Calculated properties

* CoPt5Zn4 in P4/mmm: GGA-PBEsol lowest ω_opt(Γ) (< 0 if imaginary) 41.80 1/cm
* EuMg2Ag4 in I4/mmm: SevenNet-0 (machine-learned potential) lowest ω_opt(Γ) (< 0 if imaginary) 51.32 1/cm
* Sc4Ag2TlAl in R-3m: PET-OMat-S (machine-learned potential) lowest ω_opt(Γ) (< 0 if imaginary) 52.56 1/cm
* Ga2AlAs3 in I-4m2, (001)-plane biaxial strain: +2.4%, cell clamped out of plane: GGA-PBEsol lowest ω_opt(Γ) (< 0 if imaginary) 74.83 1/cm
* Bi2SO5 in P1: GGA-PBEsol lowest ω_opt(Γ) (< 0 if imaginary) 58.97 1/cm
* WAlGe in I4mm: HSE lowest ω_opt(Γ) (< 0 if imaginary) 200.9 1/cm
* Pb2Sn2SeS3 in Cmmm: GGA-PBEsol lowest ω_opt(Γ) (< 0 if imaginary) -94.02 1/cm
* Pd7Cu2 in C2/m: MACE-MPA-0 (machine-learned potential) lowest ω_opt(Γ) (< 0 if imaginary) 94.80 1/cm
* Co2Pd3Mn4 in C2/m: PET-OMat-S (machine-learned potential) lowest ω_opt(Γ) (< 0 if imaginary) 97.20 1/cm
* Fe5Sn4Si in P4/mmm: PET-OMat-S (machine-learned potential) lowest ω_opt(Γ) (< 0 if imaginary) 31.13 1/cm
* Zr3NbSb2As2 in P-6m2: SevenNet-0 (machine-learned potential) lowest ω_opt(Γ) (< 0 if imaginary) 33.32 1/cm
* Mg4CdSnS6 in P2/m: MACE-MPA-0 (machine-learned potential) lowest ω_opt(Γ) (< 0 if imaginary) 54.10 1/cm